Calculated properties

- SrLaAuZn in P4mm: r2SCAN meta-GGA ω$_p$ 3.61 eV, RMS Fermi velocity 4.69 ×10⁵ m/s, figure of merit ρ$_{0λ}$ 18.3 ×10⁻¹⁶ Ω m², min. plasma freq. 2.39 eV, plasma frequency along the direction where it is highest 4.08 eV, ρλ along the most favorable axis 14.4 ×10⁻¹⁶ Ω m²
- CaEuAu$_2$In$_4$ in Amm2: r2SCAN meta-GGA ω$_p$ 3.38 eV, RMS Fermi velocity 5.44 ×10⁵ m/s, figure of merit ρ$_{0λ}$ 24.8 ×10⁻¹⁶ Ω m², min. plasma freq. 3.16 eV, plasma frequency along the direction where it is highest 3.78 eV, ρλ along the most favorable axis 21.0 ×10⁻¹⁶ Ω m²
- Fe4Co8GaSi3 in R-3m: r2SCAN meta-GGA ω$_p$ 5.66 eV, RMS Fermi velocity 9.48 ×10⁵ m/s, figure of merit ρ$_{0λ}$ 14.8 ×10⁻¹⁶ Ω m², min. plasma freq. 5.16 eV, plasma frequency along the direction where it is highest 5.90 eV, ρλ along the most favorable axis 13.4 ×10⁻¹⁶ Ω m²
- La4NiGa3 in Pmm2: r2SCAN meta-GGA ω$_p$ 2.36 eV, RMS Fermi velocity 2.49 ×10⁵ m/s, figure of merit ρ$_{0λ}$ 24.7 ×10⁻¹⁶ Ω m², min. plasma freq. 2.17 eV, plasma frequency along the direction where it is highest 2.60 eV, ρλ along the most favorable axis 21.4 ×10⁻¹⁶ Ω m²